Calculated properties

Hf$_6$TiC$_5$N$_2$ in Cm, neutral vacant Hf site (site 6 of 6), 42-atom cell, from the pure elements by DFT (PBEsol) => defect formation energy 6.93 eV